First-principles data

According to PET-OMat-S (machine-learned potential), CsCl-type cobalt aluminide ((001) in-plane biaxial strain of -2%) has a volume of 11.4 Å³ per atom.

At the PBE+D3 level, Cd2B2O5 (cadmium pyroborate) (P-1) ((010) in-plane biaxial strain of +0.5%) (remark: doubtful) shows a hole mass (harmonic mean over directions) of 3.930 m_e.

According to PBE+D3(BJ), AuSbS2 (P4mm) (+2.4% uniaxial strain along [110]) has a volume of 21.7 Å³ per atom.

At the r2SCAN+D3(BJ)-ATM level, V2Mo2O11 (R-3m) (remark: doubtful: it includes the strain energy of another functional's geometry) shows an energy of formation of -2.15 eV per atom.

According to r2SCAN, Sr2AlNbO6 (strontium aluminum niobate) (P4/mmm) ((100) in-plane biaxial strain of -1%) (remark: doubtful) has a hole mass (harmonic mean over directions) of 1.385 m_e.

At the revPBE level, RuCo3Si4 (R3) shows a density of states within about 0.2 eV of the Fermi level of 0.566 states/eV per atom, a spin polarisation near the Fermi level of -46.72 % and a largest spin moment on one atom of 0.277 μB.

According to PW91, LiAgH2 (R-3m) (remark: doubtful: it includes the strain energy of another functional's geometry) has an energy of formation of -0.14 eV per atom.

According to PET-OMat-S (machine-learned potential), Fe3GeS4O (P-6m2) has a shear modulus (Hill average) of 14.70 GPa, a Young's modulus (Hill average) of 41.36 GPa, an elastic constant C11 of 88.03 GPa, an elastic constant C12 of 67.22 GPa, an elastic constant C13 of 43.39 GPa and an elastic constant C33 of 198.4 GPa.

At the PET-OMat-S (machine-learned potential) level, Mg2MoB6 (P6/mmm) shows a shear modulus (Hill average) of 141.7 GPa, a Young's modulus (Hill average) of 339.6 GPa, an elastic constant C11 of 507.8 GPa, an elastic constant C12 of 67.34 GPa, an elastic constant C13 of 68.92 GPa and an elastic constant C33 of 305.4 GPa.

At the PET-OMat-S (machine-learned potential) level, CoZnO2 (P3m1) (remark: not the ground state) shows a volume of 12.4 Å³ per atom.

According to CHGNet 0.3.0 (machine-learned potential), Ga2AsSb (R3m) (+4.5% uniaxial strain parallel to [0001]) has a volume of 26.9 Å³ per atom.

At the TPSS level, Mg3Sn2O5 (I4/mmm) (remark: doubtful: it includes the strain energy of another functional's geometry) shows an energy of formation of -1.93 eV per atom.